Computed values

crystal, system, theory, remark, initial-state O 1s binding-energy shift (relative to its element's mean in the defect-free film) [eV], initial-state O 1s binding-energy shift (relative to the same atom without the defect) [eV]
amorphous InGaZnO₄ generated with a cooling rate of 270 K/ps, "O atom (bonded to 2 In and 1 Ga; to 3 In and 1 Ga without the defect; 2.87 Å from the defect) at an O vacancy with one H 4.6 Å away (charge +1; as H on metal; the missing O was bonded to 1 In and 3 Zn; the metals nearest to the vacant site are Zn at 1.9 Å, Zn at 2.3 Å, In at 2.6 Å, Zn at 2.9 Å and Ga at 3.2 Å)", r²SCAN, "not checked against measurements; a learned potential made the glass; includes a lasting rearrangement of the glass; without the cell's charged background, about 0.2 eV higher per unit of positive charge; with the core hole its sign may differ", -0.16, -0.55